DFT results

LAK predicts that CoNi2WO6 (R3) has a net spin moment of 0.30 μB/atom. GGA-PBE predicts that CdMnSe2 (R-3m) (-0.75% uniaxial strain along [0001]) has a net spin moment of 0.00 μB/atom. optB88-vdW predicts that Fe2CoPd3Ni2 (Pmmm) has a net spin moment of 1.23 μB/atom. GGA-PBEsol gives TiTa3O8 (P2/m) a net spin moment of 0.06 μB/atom. GGA-PBE gives MnSe (F-43m) (spins alternating (001) planes) a net spin moment of 0.00 μB/atom. GGA-PBE predicts that IrMoO4 (Cmmm) (at 20 GPa) (remark: not the ground state) has a net spin moment of 0.15 μB/atom. GGA-PBE predicts that MnBi2Se2Te2 (R3m) (+1% biaxial strain in the (0001) plane) has a net spin moment of 0.71 μB/atom. r²SCAN gives Pr3ZnC (Pm-3m) (on the lattice of Pr3CdC) a net spin moment of 1.52 μB/atom. rev-vdW-DF2 predicts that MnPSe3 (R-3) (at 2 GPa) has a net spin moment of 0.00 μB/atom. PBE+U gives Mn4Au3AgO12 (Im-3) a net spin moment of 0.71 μB/atom. WC gives RuCoSi2 (P2_1) (-3% biaxial strain in the (001) plane) a net spin moment of 0.00 μB/atom. r²SCAN+rVV10 predicts that NiGeSe2 (P4mm) (on the lattice of PbGeSe2) has a net spin moment of 0.33 μB/atom.